When Rb3Cu2PdF9 (P-3m1) is calculated with r2SCAN, the net magnetization is 0.00 μB/atom.
When CrSn(PO4)2 (P21/m) is calculated with r2SCAN+U, the net magnetization is 0.00 μB/atom.
We ran r2SCAN on cubic BaAg4F12 (#229) and found that its net magnetization is 0.00 μB/atom.
When monoclinic TlZnCrSe3 (#11) is calculated with r2SCAN, the net magnetization is 0.00 μB/atom.
We ran r2SCAN on Cs3OsO5 (Cmcm) and found that its net magnetization is 0.00 μB/atom.
We ran r2SCAN+rVV10 on LaScSb (P4/nmm) and found that its net magnetization is 0.32 μB/atom.
We ran r2SCAN on cubic MnNiRhGa (#216) and found that its net magnetization is 1.24 μB/atom.
When MnTh2N4 (I4/mmm) is calculated with r2SCAN, the net magnetization is 0.00 μB/atom.